Simulation summary

With GW (G0W0 from r²SCAN), we obtain for alpha-TiNBr in Pmmn a calculated band gap of 1.37 eV.
Calculations on CaBi2IrO8 in Cmmm with r2SCAN yield a V_zz(Ir) of -14.9 ×10²¹ V/m², a quadrupole asymmetry parameter for iridium of 0.05, an Ir quadrupolar coupling constant C_Q (absolute value) of 293 MHz and a highest pure quadrupole resonance frequency of iridium of 147 MHz.
Calculations on MnRh6Sn in P4/mmm with r²SCAN with spin–orbit coupling yield a magneto-crystalline anisotropy energy density K_MCA of 0.10 MJ/m³ and an E_MCA of 0.075 meV per magnetic atom.
With HSE06 with spin–orbit coupling, we obtain for hole-type charge carriers in Zr2FePdBi2 in I-42d a Seebeck coefficient α for a doping density of 1e+18/cm³ at 900 K of 266 μV K⁻¹, a Seebeck coefficient α for a doping density of 1e+19/cm³ at 900 K of 597 μV K⁻¹, a Seebeck coefficient α for a doping density of 1e+20/cm³ at 900 K of 415 μV K⁻¹ and a Seebeck coefficient α for a doping density of 1e+21/cm³ at 900 K of 224 μV K⁻¹.
With r²SCAN+U, we obtain for CsEu2I5 in P21/c a Curie point temperature of 1.6 K, a T_MF of 2.8 K, a T_CW of 2.8 K, a spin wave (SW) bandwidth W_SW of 0.37 meV, a spin-wave stiffness coefficient of 0.55 meV Å² and an exchange stiffness A of 0.01 pJ/m.
Calculations on HfZrCo2Zn in Imm2 with r²SCAN with spin–orbit coupling yield a magneto-crystalline anisotropy energy density K_MCA of 0.10 MJ/m³ and an E_MCA of 0.025 meV per magnetic atom.
With r2SCAN, we obtain for CaAu4Ga4 in P42/nmc an Au quadrupolar coupling constant C_Q (absolute value) of 171 MHz and a highest pure quadrupole resonance frequency of gold of 86.0 MHz.
With r²SCAN+rVV10, we obtain for GaF3(10-14)/SiO2(100) (I-42d) a work of separation of 1.53 J/m2 and an interfacial dipole of 1.79 eV.